Computed values

At the OFR2 level, AlW4 (I4/m) shows an electronic DOS in a window of about ±0.4 eV centered on the Fermi energy of 0.480 states/eV per atom.

According to r2SCAN, a Bi$_{Ge}$ center in Nb$_{4}$AlGeC$_{2}$ (P$\bar{6}$m2) (dopant: Bi, 11.1%) has an electronic DOS in a window of about ±0.4 eV centered on the Fermi energy of 0.406 states/eV per atom.

According to r2SCAN+SOC, PtPd$_{14}$Bi (Amm2) has an electronic DOS in a window of about ±0.4 eV centered on the Fermi energy of 1.422 states/eV per atom.

At the PBEsol level, a neutral Co vacancy in WRuCo2 (P4/mmm) (32-atom cell) shows an electronic DOS in a window of about ±0.4 eV centered on the Fermi energy of 0.915 states/eV per atom.